Crystal & Space group & Theory & Excess enthalpy over a mechanical mixture of Cm BeMg₂Te₂Se and Cm BeMg₂SeS₂ [meV/atom] \\
\hline
BeMg₂TeSeS & Cm & r2SCAN meta-GGA & -14.94 \\